crystal  symmetry  case  method  remark  binding energy of the solute–vacancy pair (positive values mean binding) [eV]
RuAl  Pm-3m  Cu diffusing by the vacancy mechanism, substituting for Ru, as a complex with a vacant Ru site  PBEsol on r2SCAN geometries  not checked against measurements  0.20
NiAl  Pm-3m  Ga diffusing by the vacancy mechanism, substituting for Al, as a complex with a vacant Al site  optB86b-vdW on r2SCAN geometries  not checked against measurements  0.09
CuAl2  I4/mcm  Sn migration by the vacancy mechanism, on Al's site, paired with a vacancy of Al  r2SCAN meta-GGA  not checked against measurements  0.24
TaC  Fm-3m  Si diffusing by the vacancy mechanism, substituting for Ta, as a complex with a vacant Ta site  PBEsol on r2SCAN geometries  not checked against measurements  0.09